Simulation summary

1. Ir(100) surface with a 2,4-pentanedionate adlayer, 1.86 nm² cell, acac: acetylacetonate: RPBE//rev-vdW-DF2 (remark: not checked against measurements; a forced packing, past saturation) integral formation energy per adsorbate at 5.4 nm⁻² coverage, vs. CH4(g), H2O(g) and H2(g) 8.40 eV